Computed values

low-density a-InGaZnO<sub>4</sub> model with ρ = 4.75 g·cm⁻³, Zn atom (bonded to 4 O at 1.92 to 2.04 Å), defect-free, melt-quenched sample 7 by HSE06 on r²SCAN geometries (remark: such values missed their lab check; a learned potential made the glass) => quadrupole coupling C_Q of ⁶⁷Zn -16.5 MHz